Calculated properties

crystal	symmetry	case	method	remark	mean atomic volume [Å^3/atom]
ordered Cd0.2Zn0.8Te	I-4m2	-	Stillinger-Weber (force field)	-	29.4
Hg5S2Se2Te	R3m	-	PET-OMat-S+D3(BJ) (machine-learned potential)	-	29.1
ordered Sn0.5Ge0.5	P6_3mc	-	GFN1-xTB (tight binding)	-	28.3
wurtzite SiGe	P63mc	+4.5% biaxial strain in the (0001) plane	PET-OMAD-S (machine-learned potential)	-	22.7
TiSn3S8	R-3m	-	r2SCAN	-	22.9
AuCdSb	F-43m	ε_[001] = +2.4%, uniaxial	PET-OMat-S (machine-learned potential)	-	25.1
HfZrTi2Si8	Cm	(001) in-plane biaxial strain of +1%	PBE	-	15.7
Hf2ZrNbN4	P-6m2	-	r2SCAN	-	11.4
NbWGeSi3	Cm	under 4 GPa pressure	MACE-MPA-0 (machine-learned potential)	-	14.2
Zr3Nb3C2N4	P4mm	(001) in-plane biaxial strain of -1.5%	PBE	-	11.4
BeGeP2	R3m	-	MACE-MPA-0 (machine-learned potential)	-	17.7
Ir2CoNi5Si8	Pm	under 6 GPa pressure	GFN1-xTB (tight binding)	doubtful: it relaxed to a cell whose proportions differ from the given one's by over 8%	13.4